Simulation summary

According to r2SCAN, Mg2Fe3Ni9P7 (P21/m) has an elastic shear modulus of 64 GPa and an E of 169 GPa.
According to r2SCAN, CsCa3Ge4 (Pmmn) has an elastic shear modulus of 21 GPa and an E of 50 GPa.
According to r2SCAN+U, MgMn3Mo4O16 (P2) has an elastic shear modulus of 40 GPa and an E of 108 GPa.
At the r2SCAN level, BiAlTeO6 (Pna21) shows an elastic shear modulus of 96 GPa and an E of 240 GPa.
According to r2SCAN+rVV10, KNaTl2Te4 (P4/mcc) has an elastic shear modulus of 12 GPa and an E of 30 GPa.
At the r2SCAN level, Rb8IrSi45 (P-4m2) shows an elastic shear modulus of 56 GPa and an E of 136 GPa.
At the r2SCAN level, LiWN2 (P63/mmc) shows an elastic shear modulus of 92 GPa and an E of 236 GPa.
At the r2SCAN+rVV10 level, Na3(OH)Te (R3m) shows an elastic shear modulus of 17 GPa and an E of 43 GPa.
According to r2SCAN+U, Ca3CeAgV3O13 (P-1) has an elastic shear modulus of 36 GPa and an E of 94 GPa.
According to r2SCAN+rVV10, DyAl3C3 (R3m) has an elastic shear modulus of 133 GPa and an E of 316 GPa.
At the r2SCAN level, SrY3Ge4 (Pmmn) shows an elastic shear modulus of 49 GPa and an E of 117 GPa.
At the PBEsol level, BaSrMg2Ta2N6 (Pmmn) shows an elastic shear modulus of 60 GPa and an E of 156 GPa.